| formula | symmetry | case | method | remark | valence band maximum below the vacuum level [eV] | measured |
|---|---|---|---|---|---|---|
| SnBr2 | P63/m | (10-11) surface, 8.1 Å film | DFT (r2SCAN) | - | 6.4 | - |
| NbO2I | Pnma | sheet, 2 layers | DFT (LDA) | - | 5.8 | - |
| GaO | Immm | (010) surface, 4.0 Å film | SCAN+rVV10 | - | 5.8 | - |
| RbZnP | P-6m2, no. 187 | (11-20) slab, 12.2-Å-thick slab | HISS+SOC | - | 4.0 | - |
| RbNiBr3 | P63/mmc | (10-10) surface, 18.8 Å film | hybrid DFT (HSE06) | not the ground state | 6.2 | - |
| CdZn3O4 | I-42m, no. 121 | (100) slab, 4.7-Å-thick slab | DFT (r2SCAN) | - | 6.2 | - |
| RhNbO4 | P2/c, no. 13 | (010) slab, 17.1-Å-thick slab | hybrid DFT (HSE06) | - | 7.7 | - |
| CdHgSe2 | Cm, no. 8 | (010) slab, 6.5-Å-thick slab | rev-vdW-DF2 | - | 5.5 | - |
| InRhF6 | C2/m, no. 12 | free-standing 2D crystal, 3-layer slab | HSE06+D3 | - | 9.0 | - |
| ZrSSe | Pmn21, no. 31 | free-standing 2D crystal, 1 ML | DFT (LDA) | - | 6.1 | - |
| rubidium hexaiodopalladate (Rb2PdI6) | I4/m, no. 87 | (101) slab, 19.0-Å-thick slab | LAK | - | 5.8 | - |
| TeSe2 | - | S substitutional on Se (S_Se) in a sheet, 1 out of 24 | HISS | - | 5.9 | - |
| BaMnPtO6 | P312, no. 149 | (11-20) slab, 10.2-Å-thick slab | DFT (r2SCAN) | - | 6.0 | - |
| Sr2PtH6 | Cmce | (110) surface, 5.1 Å film | vdW-DF-cx | - | 4.3 | - |
| sodium nickel oxide (NaNiO2) | P21/c, no. 14 | (010) slab, 9.0-Å-thick slab | DFT (r2SCAN) | - | 4.2 | - |
| Pb3SnO6 | R-3 | (11-20) surface, 5.9 Å film | DFT (r2SCAN) | - | 5.3 | - |
| BaInP | Pnma, no. 62 | (100) slab, 3.8-Å-thick slab | DFT (r2SCAN) | - | 3.2 | - |
| AgPS | Pnma, no. 62 | (100) slab, 17.7-Å-thick slab | hybrid DFT (HSE06) | - | 5.0 | - |
| BaAuBiSe3 | P21/m, no. 11 | (001) slab, 9.1-Å-thick slab | vdW-DF-cx | - | 5.1 | - |
| RbScGeBr6 | P312, no. 149 | (11-20) slab, 7.0-Å-thick slab | hybrid DFT (HSE06) | - | 7.1 | - |
| CuBiO3 | - | (001)-oriented film, ~13 Å thick, indexed on the ordered crystal's axes | HSEsol+SOC | - | 6.3 | - |
| trigonal tellurium | P3121, no. 152 | (0001) slab, 11.9-Å-thick slab | HSEsol | - | 5.5 | Te (P3121): ionisation energy = 4.9 eV (photoemission threshold) |
| SrReF6 | Fm-3m, no. 225 | (001) slab, 13.0-Å-thick slab | DFT (PBEsol) | - | 5.1 | - |
| HfWO4 | I41md | (110) surface, 7.2 Å film | DFT (r2SCAN) | - | 4.2 | - |
| RhGaSe3 | - | free-standing 2D crystal | DFT (PBEsol) | - | 5.5 | - |
| GaAlNP | Pmc21, no. 26 | (110) slab, 12.1-Å-thick slab | DFT (PBEsol) | - | 5.3 | - |
| BaSrTe2 | R-3m, no. 166 | (10-10) slab, 8.3-Å-thick slab | HSE03 | - | 4.2 | - |
| Sc3NO3 | P21/m | (010) surface, 4.7 Å film | DFT (r2SCAN) | - | 5.1 | - |
| Cs3BP2 | C2/c | (110) surface, 6.6 Å film | DFT (LDA) | - | 2.0 | - |
| Cd4HgS4Se | R3m, no. 160 | (11-20) slab, 8.3-Å-thick slab | DFT (PBEsol) | - | 5.8 | - |
| CdSbO2Cl | P21/m, no. 11 | (110) slab, 13.2-Å-thick slab | hybrid DFT (HSE06) | - | 6.9 | - |
| Rh2MoO6 | P42/mnm, no. 136 | (001) slab, 18.0-Å-thick slab | HISS | - | 4.4 | - |